First-principles data

ThSi2-type BaGe2; PBE; formation energy from the elements: -0.52 eV/atom
V3GeN [Cmcm]; r2SCAN; density: 6.78 g/cm3; energy above the convex hull of competing phases: 15 meV atom⁻¹; cohesion energy: 5.34 eV/atom; density of states at the Fermi energy: 0.73 per eV per atom
Fe4HfP12 [Im-3]; r2SCAN; density: 5.60 g/cm3; energy above the convex hull of competing phases: 86 meV atom⁻¹; cohesion energy: 4.29 eV/atom; density of states at the Fermi energy: 0.05 per eV per atom
Ba3Pt4Sb2 [P-62m]; r2SCAN+rVV10; second-largest principal plasma energy ħω_p as a fraction of the largest: 1
Te6O11Cl2 [P21]; r2SCAN; total magnetic moment per atom: 0.00 μB per atom
Al2ZnNb [P4/mmm]; r2SCAN; formation energy from the elements: -0.34 eV/atom
ScBi2O4Br [P4/mmm]; r2SCAN; density: 7.65 g/cm3; energy above the convex hull of competing phases: 30 meV atom⁻¹; cohesion energy: 4.73 eV/atom
GaNaCs2P2 [Ibam]; r2SCAN; ε∞: 6.14